Computed values

BaSr2Zn, (110) film, about 8 Å thick (on the ordered crystal's own axes)
functional: r²SCAN
E_vac − EF: 2.45 eV

Zr6CO2, (10-10)-oriented slab, ca. 15 Å thick, in the ordered crystal's own setting
functional: r²SCAN
E_vac − EF: 3.08 eV

Ca3Ga4Si2, (110) film, about 8 Å thick (on the ordered crystal's own axes), with Li for the outermost Ca
functional: DFT-LDA
E_vac − EF: 4.12 eV

BaCu4P2 in R-3m, (10-11)-oriented surface, 3.4 Å thin film
functional: r²SCAN
E_vac − EF: 3.14 eV

Mn3ReO6 in P21/c, (010)-oriented surface, 7.8 Å thin film
functional: r²SCAN
remark: not the ground state; doubtful
E_vac − EF: 4.20 eV

GeTiTe3, substitutional phosphorus impurity at the tellurium site in a sheet, 1 out of 24
functional: GGA-PBEsol
E_vac − EF: 4.56 eV

MgRuGa, (110) film, about 14 Å thick, with Al for the outermost Ga
functional: r²SCAN
E_vac − EF: 4.29 eV

SrIrNiZn in R3m, (11-20)-oriented surface, 6.3 Å thin film
functional: GGA-PBEsol
E_vac − EF: 3.86 eV